First-principles data

Formula & Functional & Remark & Minimum energy thermochemically required for the reaction at 0 K [eV] \\
\hline
gas-phase ion-pair formation e⁻ + Si(NMe2)(OMe)3 → Si(OMe)3⁺ + NMe2⁻ + e⁻ & PBE0-D3(BJ)//ωB97X-D3(BJ) & not checked against measurements & 9.93 \\
gas-phase dissociative electron attachment e⁻ + ZnCl(OMe) → Zn(OMe) + Cl⁻ & CCSD(T)//ωB97X-D3(BJ) & not checked against measurements & 1.01 \\